Computed values

CH2CHCHCH2(ads) on Ir(100) was studied in rev-vdW-DF2, where its ΔZPE_ads equals 0.05 eV, its net QTAIM charge on the adsorbate equals -0.10 e, its work function change upon adsorption at one adsorbate per 1.19 nm² equals -0.75 eV and its highest harmonic vibrational frequency of the adsorbate equals 3052 1/cm.
Within rev-vdW-DF2, Al(CH3CH(CH2)CH3)2(Me-amd) adsorbed on Al/Cu-terminated η2-CuAl(001) (axes b < c < a) (Me-amd: N,N'-dimethylacetamidinate) (remark: some starts fell apart, so it may be short-lived) is found to have a ΔZPE_ads of 0.01 eV, a net QTAIM charge on the adsorbate of -1.67 e, a work function change upon adsorption at one adsorbate per 1.48 nm² of -0.19 eV and a highest harmonic vibrational frequency of the adsorbate of 3009 1/cm.
CH3CH(CH3)NCHCHNC(CH2)CH3 adsorbed on Al-terminated NiAl(100) was studied in rev-vdW-DF2, where its ΔZPE_ads equals 0 eV, its net QTAIM charge on the adsorbate equals -3.11 e, its work function change upon adsorption at one adsorbate per 1.49 nm² equals -0.52 eV and its highest harmonic vibrational frequency of the adsorbate equals 3072 1/cm.